Simulation summary

compound	system	method	remark	formation energy at the metal gate Fermi level, chemical potentials from F2 and O2 molecules [eV]
F substituting for O in a TiN(001)/monoclinic HfO2(010)/TiN(001) stack carrying 7.5 extra O atoms per nm²	1.6 angstrom from the electrode's outer atomic plane at interface no. 1, bonding partners 1 Hf and 1 Ti, 9.4×10¹³ per square centimetre	LAK	one site in one model; not checked against measurements	-1.17